Relaxed structures from a DFT study of these cases:
- N on Si's site with added H near the interface of SiO2 on Si0.75Ge0.25(001) strained to Si
- N on Si's site near the interface of SiO2 on Si0.75Ge0.25(001) strained to Si

They can include metastable forms and reference structures, such as a clean host or a free molecule. Learned potentials proposed many of the starting structures, and made any amorphous part.

A periodic cell (Ge20H7NO69Si112, charge -1, net moment 1 μB), relaxed in r2SCAN:
209
Lattice="10.8886 0 0 0 10.8886 0 0.5327 0.1803 30.2467" pbc="T T T"
O 2.805 8.258 0.129
O 8.317 2.77 0.241
Si 1.649 7.164 0.59
Si 3.928 9.373 0.628
Si 1.282 1.354 0.723
Si 4.407 4.153 0.66
Si 7.252 1.621 0.774
Si 7.451 7.44 0.776
Si 9.143 9.156 0.76
Si 9.424 3.839 0.851
Si 2.804 5.47 1.834
Si 5.57 8.267 1.943
Si 2.825 0.1 1.965
Si 8.315 5.584 1.983
Si 0.094 8.261 1.971
Si 8.292 0.017 2.099
Si 5.687 2.822 2.07
Si 10.923 2.67 2.182
Si 4.205 1.468 3.323
Si 1.495 4.135 3.311
Si 4.189 6.84 3.252
Si 1.469 9.615 3.339
Si 6.996 4.213 3.409
Si 9.696 6.875 3.382
Si 6.844 9.616 3.407
Si 9.598 1.344 3.525
Si 2.862 8.234 4.642
Si 2.869 2.829 4.694
Ge 5.517 5.51 4.738
Si 8.294 8.262 4.696
Ge 5.493 0.085 4.783
Si 8.3 2.822 4.78
Ge 0.129 5.47 4.756
Ge 0.114 10.88 4.832
Ge 1.512 1.464 6.133
Ge 1.526 6.903 6.126
Ge 6.946 6.911 6.126
Si 4.14 9.561 6.13
Ge 6.912 1.481 6.174
Si 4.173 4.143 6.152
Si 9.649 4.122 6.177
Si 9.594 9.551 6.192
Si 8.279 0.08 7.543
Si 5.523 2.825 7.546
Si 11.003 2.789 7.535
Si 2.858 5.511 7.532
Si 8.287 5.491 7.506
Si 10.975 8.211 7.52
Si 5.546 8.267 7.498
Si 2.822 10.929 7.509
Si 4.157 1.436 8.848
Si 9.61 1.483 8.909
Si 1.495 4.127 8.872
Si 6.927 4.163 8.889
Si 9.627 6.847 8.877
Si 4.213 6.909 8.871
Si 1.446 9.58 8.863
Si 6.917 9.596 8.878
Ge 5.508 0.076 10.234
Si 2.854 2.795 10.241
Si 8.273 8.212 10.216
Si 2.852 8.271 10.208
Si 8.295 2.883 10.3
Ge 10.974 5.44 10.262
Ge 5.556 5.523 10.284
Ge 10.929 10.918 10.26
Ge 1.459 1.443 11.624
Ge 6.891 1.49 11.634
Ge 1.557 6.824 11.587
Si 9.568 9.514 11.646
Si 4.144 9.617 11.64
Si 4.193 4.13 11.654
Ge 6.957 6.908 11.732
Si 9.605 4.217 11.794
Si 11.072 8.196 12.901
Si 8.131 10.857 12.945
Si 2.837 0.104 13.026
Si 10.948 2.739 13.037
Si 2.875 5.46 13.049
Si 5.476 8.268 13.009
Si 5.583 2.9 13.073
Si 8.383 5.714 13.267
Si 9.56 1.23 14.233
Si 4.117 1.576 14.347
Si 1.528 9.494 14.273
Si 1.422 4.144 14.354
Si 4.231 6.876 14.395
Si 6.674 9.68 14.416
Si 6.995 4.222 14.488
Si 9.864 7.232 14.648
Si 10.558 10.275 15.388
Si 8.273 2.588 15.636
N 9.568 8.782 15.581
Si 2.743 8.099 15.734
Ge 5.268 0.159 15.814
Si 2.818 2.885 15.763
Ge 10.986 5.414 15.887
Ge 5.719 5.72 15.89
Si 7.985 9.067 16.273
O 1.996 1.853 16.785
Si 9.994 3.443 16.931
O 10.92 10.923 16.878
Si 7.128 1.044 16.992
Si 4.104 4.437 17.055
Si 3.862 9.593 17.108
O 8.002 10.513 17.145
Si 1.772 6.472 17.189
Si 0.493 1.556 17.338
Ge 6.959 7.248 17.53
O 2.975 5.465 17.696
H 2.89 10.407 17.892
O 4.954 3.691 18.239
H 10.32 9.472 18.196
H 9.614 3.759 18.325
O 6.88 1.856 18.414
O 1.117 7.116 18.542
Si 5.271 8.528 18.623
O 9.844 8.737 18.608
O 0.488 1.391 18.941
Si 6.301 3.253 19.026
O 7.433 4.432 19.05
O 9.596 6.215 19.236
Si 10.621 7.484 19.289
Si 7.979 5.953 19.354
O 5.879 9.803 19.489
O 4.607 7.522 19.751
Si 10.95 1.144 20.458
O 5.837 3.003 20.544
O 9.335 1.041 20.708
O 11.02 7.916 20.808
O 7.712 6.261 20.943
O 0.677 10.591 20.919
Si 5.608 10.336 20.995
O 4.628 0.726 21.076
O 3.246 2.92 21.229
O 0.632 2.406 21.263
Si 4.483 7.615 21.366
Si 4.71 2.296 21.458
O 7.025 10.791 21.609
Si 10.915 9.295 21.653
O 1.548 4.843 21.785
O 2.972 7.189 21.754
O 4.879 9.13 21.809
Si 8.588 0.148 21.852
O 9.34 9.604 21.915
Si 1.822 3.232 21.957
O 5.476 6.609 22.141
Si 6.981 6.083 22.379
Si 2.3 6.004 22.627
O 6.985 4.528 22.845
O 5.214 2.525 22.982
O 0.788 9.107 23.062
O 8.756 0.911 23.261
O 3.498 5.229 23.392
O 1.788 2.717 23.482
O 7.638 6.957 23.582
Si 6.215 3.483 23.822
O 1.338 6.637 23.754
H 2.207 3.223 24.186
Si 0.631 8.008 24.234
O 9.97 7.692 24.451
O 7.236 2.547 24.645
Si 8.127 1.199 24.713
O 5.375 4.343 24.909
Si 3.97 5.129 24.924
Si 8.526 7.202 24.918
O 7.218 10.809 25.158
O 2.793 4.25 25.614
O 4.116 6.599 25.56
O 1.263 8.562 25.595
O 9.368 1.464 25.715
O 8.66 5.801 25.734
O 7.932 8.361 25.893
O 5.431 8.885 25.98
H 2.779 10.549 26.006
Si 6.893 9.579 26.171
O 0.767 2.754 26.42
Si 4.556 7.696 26.671
Si 2.11 9.426 26.671
Si 10.163 2.268 26.867
Si 2.049 3.61 26.9
O 9.33 3.623 27.203
Si 8.956 5.205 27.215
O 3.233 8.404 27.282
O 3.123 2.643 27.614
O 5.281 4.207 27.666
O 6.95 10.221 27.663
O 5.418 6.884 27.784
O 1.111 10.008 27.8
O 1.652 4.83 27.868
O 10.194 6.053 27.862
O 5.398 1.498 27.96
O 10.343 1.22 28.09
O 7.609 5.393 28.081
Si 4.585 2.86 28.271
Si 6.027 5.49 28.356
Si 6.168 0.281 28.727
Si 0.567 5.598 28.789
Si 11.03 10.819 28.813
O 9.924 9.8 29.42
O 1.348 6.822 29.499
O 5.1 10.251 29.524
H 7.702 7.379 29.587
O 7.225 0.992 29.709
O 4.448 3.15 29.856
O 10.875 4.543 29.851
H 2.332 2.498 29.993
O 5.767 5.411 29.955
O 0.968 0.426 30.1

A periodic cell (Ge20H7NO69Si112, charge -2), relaxed in r2SCAN:
209
Lattice="10.8886 0 0 0 10.8886 0 0.5327 0.1803 30.2467" pbc="T T T"
O 2.86 8.22 0.121
O 8.363 2.74 0.233
Si 1.704 7.138 0.618
Si 3.977 9.334 0.643
Si 1.35 1.296 0.71
Si 4.454 4.138 0.676
Si 7.295 1.598 0.782
Si 7.522 7.404 0.789
Si 9.207 9.127 0.769
Si 9.481 3.787 0.867
Si 2.852 5.434 1.851
Si 5.626 8.224 1.944
Si 2.877 0.05 1.982
Si 8.382 5.539 1.99
Si 0.147 8.231 1.993
Si 5.738 2.798 2.08
Si 8.337 10.869 2.095
Si 0.082 2.591 2.175
Si 4.265 1.426 3.329
Si 1.553 4.063 3.302
Si 4.245 6.801 3.26
Si 7.06 4.173 3.42
Si 9.757 6.826 3.392
Si 1.53 9.57 3.363
Si 6.908 9.565 3.41
Si 9.641 1.295 3.534
Si 2.928 2.777 4.695
Ge 0.187 5.4 4.749
Ge 5.57 5.462 4.741
Si 2.924 8.184 4.652
Si 8.357 8.211 4.694
Si 8.354 2.775 4.785
Ge 0.16 10.835 4.84
Ge 5.551 10.916 4.783
Ge 1.569 1.416 6.139
Ge 1.59 6.832 6.127
Ge 6.996 6.874 6.13
Si 4.201 9.505 6.14
Ge 6.978 1.42 6.181
Si 4.234 4.085 6.156
Si 9.708 4.065 6.182
Si 9.663 9.482 6.196
Si 0.163 2.729 7.543
Si 5.583 2.765 7.547
Si 2.916 5.439 7.543
Si 8.355 5.455 7.487
Si 0.174 8.157 7.526
Si 5.58 8.201 7.522
Si 2.883 10.872 7.504
Si 8.333 10.875 7.538
Si 4.204 1.38 8.847
Si 9.686 1.365 8.889
Si 1.547 4.066 8.883
Si 7.005 4.118 8.856
Si 4.25 6.835 8.905
Si 9.687 6.814 8.863
Si 1.575 9.496 8.883
Si 6.956 9.53 8.895
Si 2.906 2.728 10.249
Si 8.357 2.781 10.211
Ge 11.034 5.42 10.242
Si 8.327 8.155 10.216
Ge 5.504 10.877 10.247
Ge 5.62 5.44 10.278
Si 2.947 8.202 10.305
Ge 11.035 10.816 10.253
Ge 6.874 1.491 11.55
Ge 1.575 1.318 11.646
Si 9.634 9.454 11.635
Si 4.237 4.071 11.656
Si 9.691 4.072 11.666
Ge 1.546 6.809 11.662
Ge 7.02 6.83 11.724
Si 4.269 9.523 11.792
Si 8.268 0.085 12.768
Si 11.11 2.74 12.96
Si 2.987 5.472 13.031
Si 10.945 8.063 13.026
Si 5.538 2.763 13.09
Si 8.35 5.385 13.093
Si 2.835 10.821 13.147
Si 5.794 8.288 13.171
Si 9.577 1.423 14.106
Si 1.677 4.006 14.307
Si 4.305 6.928 14.389
Si 1.317 9.44 14.406
Si 4.261 1.317 14.459
Si 6.932 4.108 14.463
Si 9.713 6.665 14.519
Si 7.272 9.779 14.483
Si 10.27 10.482 15.332
N 8.764 9.509 15.483
Si 8.265 2.595 15.663
Ge 11.146 5.221 15.736
Si 2.746 8.113 15.734
Si 2.944 2.696 15.812
Ge 5.692 5.637 15.864
Ge 5.634 10.853 15.888
Si 8.851 7.988 16.316
O 10.677 0.174 16.841
O 1.946 1.778 16.785
Si 10.004 3.493 16.893
Si 4.098 4.386 17.067
Si 1.774 6.433 17.084
Si 3.982 9.548 17.078
Si 7.198 1.159 17.229
Si 0.422 1.615 17.329
Ge 6.935 7.135 17.519
O 2.94 5.415 17.584
O 9.94 8.207 17.558
H 9.048 10.822 17.651
H 3.106 10.521 17.79
O 8.19 0.148 18.044
H 9.612 3.898 18.258
O 6.544 2.033 18.438
O 4.836 3.981 18.463
O 1.117 6.927 18.5
Si 5.346 8.547 18.648
O 0.407 1.445 18.932
Si 10.529 7.44 18.87
Si 6.156 3.399 19.168
O 7.424 4.408 19.208
O 9.543 6.196 19.23
Si 7.933 5.946 19.406
O 5.869 9.861 19.515
O 4.757 7.522 19.812
O 10.72 8.407 20.146
Si 10.839 1.33 20.453
O 9.231 1.235 20.733
O 5.721 3.104 20.684
O 7.719 6.29 21
Si 5.56 10.425 21.001
O 0.577 10.826 21.019
O 4.529 0.777 21.083
O 0.505 2.643 21.18
O 3.138 2.937 21.355
Si 4.558 7.664 21.416
Si 10.749 9.422 21.391
Si 4.609 2.328 21.549
O 6.931 10.986 21.635
Si 8.506 0.285 21.837
O 1.536 4.982 21.768
O 3.038 7.24 21.775
O 4.894 9.198 21.839
O 9.202 9.712 21.791
Si 1.698 3.363 21.969
O 5.526 6.695 22.268
Si 7.015 6.1 22.443
Si 2.351 6.065 22.645
O 0.644 8.861 22.674
O 6.96 4.537 22.894
O 5.149 2.516 23.07
O 8.754 0.936 23.291
O 3.511 5.212 23.384
O 1.511 2.878 23.494
O 7.757 6.948 23.611
O 1.421 6.693 23.808
Si 6.19 3.48 23.861
Si 0.659 8.092 24.088
H 2.007 3.299 24.205
O 10.051 7.789 24.556
Si 8.12 1.204 24.745
O 7.215 2.542 24.677
Si 3.958 5.118 24.927
O 5.368 4.346 24.952
Si 8.609 7.226 24.961
O 1.408 8.937 25.23
O 7.225 10.796 25.171
O 4.108 6.595 25.537
O 2.778 4.234 25.606
O 9.354 1.478 25.75
O 8.776 5.82 25.754
O 7.941 8.353 25.924
O 5.434 8.878 25.994
H 2.916 10.721 26.137
Si 6.898 9.57 26.19
O 0.766 2.747 26.449
Si 2.137 9.551 26.549
Si 4.517 7.699 26.651
Si 10.158 2.275 26.905
Si 2.051 3.61 26.913
O 9.333 3.636 27.243
O 3.151 8.413 27.155
Si 8.975 5.222 27.25
O 3.13 2.652 27.631
O 1.026 10.004 27.634
O 5.277 4.207 27.669
O 6.962 10.217 27.674
O 1.655 4.852 27.847
O 5.338 6.885 27.797
O 5.404 1.487 27.963
O 7.58 5.441 28.024
O 10.19 6.055 27.952
O 10.335 1.224 28.122
Si 4.599 2.854 28.283
Si 6.005 5.503 28.352
Si 6.181 0.277 28.742
Si 0.594 5.583 28.83
Si 11.066 10.802 28.77
O 9.997 9.782 29.429
O 1.39 6.796 29.531
O 5.122 10.235 29.533
H 7.77 7.338 29.6
O 7.245 0.991 29.709
O 4.495 3.136 29.867
O 10.946 4.485 29.867
O 1.129 0.383 29.976
H 2.411 2.494 30.046
O 5.793 5.404 29.953

A periodic cell (Ge20H7NO69Si112, charge +2), relaxed in r2SCAN:
209
Lattice="10.8886 0 0 0 10.8886 0 0.5327 0.1803 30.2467" pbc="T T T"
O 2.809 8.217 0.13
O 8.33 2.722 0.242
Si 4.407 4.123 0.622
Si 1.645 7.128 0.55
Si 3.931 9.342 0.58
Si 1.265 1.303 0.678
Si 7.251 1.582 0.739
Si 7.444 7.387 0.715
Si 9.133 9.111 0.704
Si 9.439 3.801 0.811
Si 2.806 5.436 1.813
Si 2.822 0.061 1.93
Si 8.309 5.543 1.94
Si 0.089 8.226 1.939
Si 5.577 8.221 1.9
Si 5.686 2.782 2.045
Si 8.299 10.86 2.071
Si 0.056 2.64 2.156
Si 4.2 6.797 3.21
Si 4.212 1.415 3.283
Si 1.503 4.1 3.284
Si 9.697 6.822 3.334
Si 1.471 9.575 3.296
Si 7.001 4.169 3.367
Si 6.848 9.566 3.361
Si 9.617 1.3 3.476
Si 2.87 8.191 4.617
Ge 5.505 0.037 4.748
Si 2.877 2.779 4.668
Ge 0.138 5.432 4.723
Ge 5.531 5.474 4.707
Si 8.296 8.205 4.665
Si 8.313 2.771 4.752
Ge 0.127 10.838 4.804
Ge 1.529 1.409 6.099
Ge 6.926 1.418 6.129
Si 4.195 4.092 6.104
Si 9.669 4.075 6.137
Ge 1.535 6.85 6.082
Ge 6.95 6.858 6.096
Si 4.158 9.517 6.094
Si 9.611 9.49 6.139
Si 0.134 2.737 7.51
Si 5.544 2.771 7.503
Si 2.87 5.462 7.492
Si 8.31 5.451 7.473
Si 5.551 8.212 7.479
Si 11.006 8.168 7.484
Si 2.85 10.895 7.487
Si 8.288 10.891 7.497
Si 4.189 1.393 8.83
Si 9.653 1.362 8.844
Si 1.524 4.077 8.841
Si 6.952 4.098 8.834
Si 4.225 6.833 8.841
Si 9.656 6.809 8.831
Si 1.493 9.525 8.83
Si 6.919 9.544 8.852
Si 2.883 2.753 10.233
Si 8.318 2.757 10.192
Ge 5.574 5.447 10.236
Ge 11.013 5.425 10.22
Si 2.879 8.21 10.199
Si 8.292 8.161 10.178
Ge 5.532 10.923 10.226
Ge 10.994 10.858 10.237
Ge 1.53 1.364 11.613
Ge 6.904 1.457 11.619
Si 9.668 4.05 11.607
Si 4.235 4.076 11.645
Ge 1.579 6.784 11.589
Ge 6.984 6.818 11.649
Si 9.611 9.453 11.589
Si 4.185 9.567 11.632
Si 11 8.102 12.936
Si 8.286 10.89 12.895
Si 11.041 2.736 12.973
Si 8.298 5.362 13.035
Si 2.956 5.461 13.037
Si 5.563 8.205 12.971
Si 5.575 2.812 13.109
Si 2.851 10.895 13.061
Si 9.614 1.357 14.209
Si 9.86 6.539 14.225
Si 6.735 9.78 14.22
Si 1.574 4.058 14.302
Si 1.429 9.459 14.291
Si 4.199 1.423 14.421
Si 4.285 6.896 14.399
Si 6.961 4.138 14.545
H 9.399 8.527 15.31
Si 10.617 10.551 15.455
Si 8.312 2.578 15.713
Si 2.756 8.138 15.682
Si 2.991 2.915 15.82
Ge 11.071 5.305 15.819
Ge 5.833 5.837 15.919
N 9.384 9.384 15.864
Ge 5.49 10.911 15.91
O 11.156 0.302 16.845
O 2.151 2.131 17.002
Si 10.028 3.5 16.967
Si 4.162 4.596 17.078
Si 1.739 6.562 17.105
Si 3.881 9.575 17.097
Si 7.21 1.092 17.201
Si 8.637 9.209 17.408
Si 0.631 1.759 17.466
O 2.939 5.564 17.615
Ge 7.006 7.383 17.653
H 2.946 10.547 17.721
O 8.1 10.723 17.759
O 4.898 3.908 18.344
H 9.606 3.947 18.306
O 6.73 2.012 18.447
O 0.981 7.219 18.375
O 9.718 8.805 18.558
Si 5.22 8.561 18.698
O 0.518 1.532 19.036
Si 6.214 3.39 19.133
O 7.409 4.495 19.125
O 9.575 6.246 19.243
Si 10.536 7.565 19.232
Si 7.963 6.002 19.441
O 5.771 9.877 19.514
O 4.567 7.54 19.795
Si 10.909 1.23 20.531
O 5.738 3.091 20.623
O 9.289 1.082 20.7
O 11.018 8.048 20.689
O 7.728 6.321 21.015
Si 5.553 10.386 21.049
O 0.664 10.692 20.977
O 4.585 0.776 21.139
O 3.157 2.933 21.296
O 0.515 2.5 21.363
Si 4.456 7.638 21.423
Si 4.63 2.343 21.539
Si 10.901 9.361 21.64
O 6.996 10.817 21.603
Si 8.558 0.178 21.849
O 1.504 4.894 21.836
O 2.947 7.216 21.798
O 4.852 9.157 21.846
O 9.318 9.634 21.884
Si 1.745 3.283 22.034
O 5.463 6.628 22.163
Si 6.963 6.106 22.436
Si 2.288 6.027 22.681
O 6.975 4.543 22.867
O 5.161 2.566 23.05
O 0.768 9.092 23.031
O 8.737 0.926 23.262
O 3.496 5.232 23.409
O 1.715 2.765 23.554
O 7.605 6.984 23.632
O 1.355 6.663 23.827
Si 6.208 3.506 23.859
H 2.215 3.223 24.236
Si 0.621 8.038 24.244
O 9.963 7.707 24.462
Si 8.109 1.198 24.716
O 7.223 2.55 24.666
O 5.396 4.391 24.947
Si 3.969 5.134 24.941
Si 8.528 7.21 24.943
O 7.204 10.799 25.147
O 2.814 4.218 25.623
O 4.075 6.602 25.584
O 1.244 8.644 25.588
O 9.347 1.442 25.729
O 8.665 5.795 25.737
O 7.941 8.356 25.935
O 5.429 8.873 25.978
H 2.801 10.598 26.033
Si 6.889 9.568 26.157
O 0.752 2.732 26.424
Si 4.538 7.703 26.674
Si 2.12 9.466 26.666
Si 10.147 2.255 26.864
Si 2.038 3.585 26.886
O 9.32 3.61 27.219
Si 8.937 5.187 27.209
O 3.226 8.428 27.288
O 3.094 2.615 27.629
O 5.243 4.2 27.674
O 6.952 10.21 27.654
O 1.646 4.819 27.844
O 5.391 6.885 27.802
O 1.133 10.028 27.825
O 10.161 6.038 27.89
O 5.393 1.491 27.951
O 10.325 1.219 28.11
O 7.585 5.373 28.075
Si 4.561 2.842 28.254
Si 6.004 5.484 28.336
Si 6.158 0.266 28.691
Si 0.56 5.573 28.758
Si 11.004 10.805 28.797
O 9.899 9.757 29.381
O 1.337 6.796 29.484
H 7.699 7.333 29.529
O 5.089 10.234 29.499
O 7.211 0.953 29.703
O 10.908 4.509 29.845
H 2.32 2.405 29.916
O 4.431 3.113 29.856
O 5.763 5.391 29.951
O 0.88 0.372 30.152

A periodic cell (Ge20H7NO69Si112), relaxed in r2SCAN:
209
Lattice="10.8886 0 0 0 10.8886 0 0.5327 0.1803 30.2467" pbc="T T T"
O 2.805 8.209 0.12
O 8.321 2.719 0.229
Si 4.408 4.116 0.64
Si 1.646 7.119 0.569
Si 3.926 9.332 0.594
Si 1.271 1.304 0.697
Si 7.449 7.386 0.727
Si 9.14 9.108 0.721
Si 7.249 1.578 0.755
Si 9.43 3.792 0.82
Si 2.805 5.426 1.812
Si 2.821 0.052 1.936
Si 8.311 5.535 1.939
Si 0.094 8.216 1.943
Si 5.574 8.214 1.899
Si 5.688 2.777 2.05
Si 8.296 10.857 2.068
Si 0.042 2.631 2.159
Si 4.202 6.786 3.218
Si 4.213 1.406 3.292
Si 1.5 4.087 3.287
Si 9.699 6.81 3.337
Si 1.471 9.566 3.311
Si 7.004 4.163 3.379
Si 6.848 9.557 3.364
Si 9.616 1.285 3.49
Si 2.871 8.18 4.613
Si 2.875 2.768 4.664
Si 8.314 2.761 4.749
Ge 0.136 5.419 4.722
Ge 5.531 5.461 4.708
Si 8.295 8.191 4.656
Ge 5.506 10.912 4.745
Ge 0.128 10.83 4.807
Ge 1.528 1.406 6.106
Ge 6.928 1.407 6.129
Si 4.188 4.082 6.106
Si 9.668 4.064 6.139
Ge 1.533 6.84 6.082
Ge 6.953 6.851 6.098
Si 4.158 9.504 6.096
Si 9.607 9.475 6.133
Si 0.135 2.731 7.51
Si 5.543 2.757 7.493
Si 2.864 5.447 7.484
Si 8.308 5.437 7.472
Si 5.552 8.2 7.477
Si 10.999 8.156 7.477
Si 2.851 10.88 7.482
Si 8.291 10.876 7.486
Si 4.189 1.386 8.826
Si 9.644 1.356 8.837
Si 1.515 4.077 8.848
Si 6.946 4.084 8.829
Si 4.21 6.825 8.834
Si 9.655 6.795 8.835
Si 1.477 9.518 8.818
Si 6.922 9.535 8.851
Si 2.881 2.743 10.225
Si 8.306 2.733 10.192
Ge 5.561 5.428 10.215
Ge 11.011 5.416 10.231
Si 2.861 8.202 10.184
Si 8.29 8.151 10.18
Ge 5.538 10.921 10.224
Ge 10.994 10.855 10.224
Ge 1.521 1.367 11.612
Ge 6.913 1.438 11.642
Si 9.647 4.038 11.606
Si 4.225 4.069 11.643
Ge 1.555 6.803 11.608
Ge 6.951 6.8 11.63
Si 9.612 9.468 11.58
Si 4.166 9.56 11.598
Si 10.966 8.105 12.942
Si 5.548 8.224 12.929
Si 8.248 10.829 12.922
Si 11.023 2.723 12.975
Si 8.297 5.365 13.004
Si 2.94 5.452 13.03
Si 2.862 10.895 13.041
Si 5.566 2.803 13.114
Si 9.608 1.315 14.206
Si 1.533 4.079 14.311
Si 9.622 6.739 14.287
Si 1.438 9.469 14.263
Si 6.925 9.481 14.288
Si 4.217 1.391 14.438
Si 4.287 6.902 14.365
Si 6.968 4.141 14.527
H 9.262 8.74 15.318
Si 10.703 10.588 15.492
Si 8.324 2.57 15.7
Ge 10.994 5.395 15.747
Si 2.763 8.149 15.659
Si 3.007 2.942 15.811
Ge 5.585 10.819 15.822
Ge 5.851 5.863 15.9
N 9.578 9.396 16.031
O 0.402 0.39 16.837
Si 10.031 3.557 16.928
O 2.201 2.258 17.088
Si 4.158 4.646 17.051
Si 1.696 6.589 17.061
Si 3.933 9.58 17.052
Si 7.202 1.084 17.175
Si 0.668 1.857 17.47
Si 8.684 9.254 17.48
O 2.901 5.585 17.573
Ge 7.043 7.407 17.641
H 3.025 10.575 17.683
O 8.106 10.758 17.826
H 9.579 3.967 18.271
O 6.671 2.037 18.392
O 4.87 3.981 18.355
O 0.961 7.251 18.359
Si 5.237 8.556 18.674
O 9.69 8.844 18.705
O 0.49 1.602 19.042
Si 6.188 3.412 19.098
O 7.396 4.504 19.14
O 9.584 6.246 19.27
Si 10.54 7.568 19.256
Si 7.961 6.017 19.431
O 5.771 9.868 19.522
O 4.578 7.537 19.785
Si 10.897 1.234 20.518
O 5.724 3.082 20.596
O 9.28 1.078 20.709
O 11.055 8.016 20.725
O 0.656 10.685 20.941
O 7.735 6.326 21.02
Si 5.552 10.369 21.048
O 4.587 0.761 21.156
O 3.149 2.913 21.297
O 0.506 2.466 21.41
Si 4.461 7.627 21.404
Si 4.631 2.336 21.52
Si 10.913 9.357 21.627
O 6.993 10.793 21.622
Si 8.557 0.162 21.849
O 1.498 4.873 21.845
O 2.951 7.197 21.782
O 4.847 9.143 21.852
O 9.329 9.625 21.886
Si 1.745 3.262 22.045
O 5.46 6.618 22.165
Si 6.966 6.107 22.428
Si 2.283 6.021 22.668
O 6.982 4.544 22.868
O 5.162 2.572 23.034
O 0.777 9.122 23.033
O 8.736 0.909 23.265
O 3.486 5.232 23.413
O 1.736 2.758 23.572
O 7.599 6.983 23.637
Si 6.207 3.506 23.847
O 1.343 6.671 23.801
H 2.232 3.233 24.247
Si 0.621 8.05 24.228
O 9.96 7.725 24.447
Si 8.107 1.195 24.715
O 7.218 2.545 24.656
O 5.392 4.386 24.939
Si 3.967 5.134 24.94
Si 8.531 7.215 24.938
O 7.201 10.8 25.157
O 2.814 4.223 25.631
O 4.079 6.603 25.578
O 1.249 8.633 25.58
O 9.347 1.448 25.722
O 8.684 5.803 25.733
O 7.945 8.36 25.934
O 5.432 8.868 25.983
H 2.797 10.59 26.027
Si 6.89 9.568 26.169
O 0.754 2.732 26.426
Si 4.539 7.698 26.678
Si 2.115 9.459 26.664
Si 10.147 2.254 26.865
Si 2.039 3.585 26.896
O 9.319 3.611 27.207
Si 8.942 5.191 27.209
O 3.223 8.424 27.282
O 3.098 2.612 27.627
O 5.247 4.191 27.668
O 6.949 10.207 27.663
O 1.643 4.819 27.848
O 5.386 6.874 27.8
O 1.119 10.024 27.808
O 5.387 1.48 27.947
O 10.166 6.035 27.891
O 10.319 1.211 28.1
O 7.582 5.375 28.056
Si 4.565 2.835 28.262
Si 6.003 5.474 28.343
Si 6.152 0.26 28.707
Si 0.558 5.566 28.775
Si 11.004 10.802 28.803
O 9.905 9.756 29.388
O 1.335 6.788 29.493
H 7.711 7.334 29.536
O 5.08 10.224 29.499
O 7.204 0.956 29.706
O 10.896 4.489 29.836
H 2.329 2.419 29.947
O 4.439 3.109 29.855
O 5.766 5.379 29.95
O 0.905 0.382 30.129
